Computed values

Task: estimate the PBEsol result for FeMn2Pd2Ni3 (P2/m) (remark: not the ground state).
Answer: V/N 12 A^3/atom

Q: What does MACE-MPA-0 (machine-learned potential) give for Cd2 S2 Se1 Sn2 Te1 (Pmm2, #25)?
A: The V/N is 26 A^3/atom.

Q: What does r2SCAN0 give for Au2 Ba2 Lu1 Sc1 Te6 (C2/m, #12)?
A: The V/N is 31 A^3/atom.

Q: What does PET-OMat-S (machine-learned potential) give for La1 Se2 (P2_1/c, #14)?
A: The V/N is 26 A^3/atom.

Task: estimate the r2SCAN+D3(BJ) result for V3Mo3Si2 (R32).
Answer: V/N 13 A^3/atom

Task: estimate the r2SCAN result for Al1 In1 Sc4 (P-6m2, #187).
Answer: V/N 22 A^3/atom

Task: estimate the r2SCAN result for O2 Sn1 Zn1 (Pm, #6).
Answer: V/N 15 A^3/atom

Task: estimate the PET-OMAD-S (machine-learned potential) result for Al1 In1 S4 Sc8 Se2 (C2/m, #12).
Answer: V/N 19 A^3/atom

Q: What does r2SCAN give for Mo2 Nb1 Si4 V3 (Amm2, #38)?
A: The V/N is 14 A^3/atom.

Task: estimate the r2SCAN result for Pt1 Se1 (P4_2/m, #84).
Answer: V/N 20 A^3/atom

Task: estimate the PBEsol result for Ti2NbSb (P4/mmm).
Answer: V/N 18 A^3/atom

Q: What does SevenNet-l3i5 (machine-learned potential) give for In4AlP2Sb3 (Cm)?
A: The V/N is 31 A^3/atom.